Computed values

With DFT-PBEsol, we obtain for the band of the rock of CH3 bonded to Si (the highest in wavenumber of 3 such; 3 modes per cell) at the reacting site after the step N-H* + SiMe3(NMe2) → N-SiMe3* + HNMe2 on NH2/H-terminated Si(100)-(2×1) (one of each per dimer, all NH2 on the same side of the dimer row) (1.2 nm² supercell) (remark: not checked against measurements; the product may have lower forms) an infrared intensity (per cell, field normal to the surface) of 45 km/mol. With rev-vdW-DF2, we obtain for the band of the bend of OH bonded to two Hf (the higher in wavenumber of 2 such; 2 modes per cell) at the reacting site before the step O-H* + Hf(OMe)4 → O-Hf(OMe)3* + MeOH on hydroxyl-terminated monoclinic HfO2(-111) with 2.3 terminal and 2.3 bridged OH per nm² (1.3 nm² supercell) (remark: not checked against measurements) an infrared intensity (per cell, field normal to the surface) of 1.4 km/mol. Calculations on the band of the Si-O stretch of O bonded to C and Si (mixed with the motion of the slab's own bonds; O-C stretch of CH3 bonded to O; 8 modes per cell) on α-cristobalite SiO2(101) at a coverage of 4.9 OCH3 nm⁻² (1.6 nm² supercell) with DFT-PBEsol (remark: not checked against measurements; less sure, as it couples to atoms that were held) yield an infrared intensity (per cell, field normal to the surface) of 190 km/mol. Calculations on the band of the antisymmetric Si-N stretch of NH bonded to two Si (mixed with the rock of NH2 bonded to Si; one mode per cell) at the reacting site after the step N-H* + Hf(NEtMe)4 → N-Hf(NEtMe)3* + HNEtMe on β-Si3N4(0001) covered with NH2 (6.0 nm⁻²) and NH (6.0 nm⁻²) (1.5 nm² supercell) with DFT-PBEsol (remark: not checked against measurements; the product may have lower forms) yield an infrared intensity (per cell, field normal to the surface) of 9.3 km/mol. With DFT-PBEsol, we obtain for the band of the Ga-O stretch of OH bonded to Ga (mixed with the bend of OH bonded to two Zn; the lower in wavenumber of 2 such; one mode per cell) on amorphous InGaZnO4 surface with 6.9 OH groups per nm² (1.2 nm² supercell) (remark: not checked against measurements; one small patch, and a learned potential made the glass; rough, from few k-points) an infrared intensity (per cell, summed over both in-plane directions) of 39 km/mol. With rev-vdW-DF2, we obtain for the band of the Al-O stretch of OH bonded to two Al (mixed with the motion of the slab's own bonds; one mode per cell) at the reacting site after the step O-H* + SiMe2(NMe2)2 → O-SiMe2(NMe2)* + HNMe2 on hydroxylated α-Al2O3(0001) (15.3 bridging OH/nm²) (1.4 nm² supercell) (remark: not checked against measurements; the product may have lower forms; less sure, as it couples to atoms that were held) an infrared intensity (per cell, field normal to the surface) of 24 km/mol.